First-principles data

[r2SCAN meta-GGA] BeMn3VDy4B15 (space group Pm, no. 6) (remark: 4f moments left out): site magnetic moment (max.) = 2.21 μ_B, magnetization = 0.00 T, absolute value of the spin polarization at EF = 0.00 %, energy change from FM to the most stable non-FM ordering = -15 meV per magnetic atom
[r²SCAN+U] Ni2BaF6 (space group P4/m, no. 83): site magnetic moment (max.) = 1.74 μ_B, magnetization = 0.00 T, energy change from FM to the most stable non-FM ordering = -47 meV per magnetic atom
[r2SCAN meta-GGA] Ti2V2W2Zn (space group P4/mmm): site magnetic moment (max.) = 0.55 μ_B, magnetization = 0.00 T, absolute value of the spin polarization at EF = 0.00 %, energy change from FM to the most stable non-FM ordering = -4.7 meV per magnetic atom
[r2SCAN meta-GGA] SnInNb6 (space group Pm-3, no. 200) (remark: the magnetic order is undecided): site magnetic moment (max.) = 0.10 μ_B, magnetization = 0.09 T, absolute value of the spin polarization at EF = 6 %, energy change from FM to the most stable non-FM ordering = 1 meV per magnetic atom
[r2SCAN meta-GGA] Ni2Cs2O3 (space group C2/m, no. 12) (remark: the magnetic order is undecided): site magnetic moment (max.) = 1.29 μ_B, magnetization = 0.00 T
[r2SCAN meta-GGA] MnMg6S8 (space group Fm-3m, no. 225): site magnetic moment (max.) = 3.12 μ_B, magnetization = 0.00 T, energy change from FM to the most stable non-FM ordering = -6 meV per magnetic atom
[r²SCAN+U] Ni2GdO5 (space group Pbam, no. 55) (remark: the magnetic order is undecided): site magnetic moment (max.) = 6.86 μ_B, magnetization = 0.00 T, energy change from FM to the most stable non-FM ordering = -2.5 meV per magnetic atom
[r²SCAN+U] NiPbNa2O4 (space group C2/m, no. 12) (remark: the magnetic order is undecided): site magnetic moment (max.) = 1.71 μ_B, magnetization = 0.00 T, energy change from FM to the most stable non-FM ordering = -1 meV per magnetic atom